1. BaSrZnSeO₆ [F4̄3m]: r²SCAN (remark: doubtful: the cell and its end members may not have kept one structure) energy relative to the composition-weighted average of Ba₂ZnSeO₆ and Sr₂ZnSeO₆ in their Fm3̄m forms 10.85 meV atom⁻¹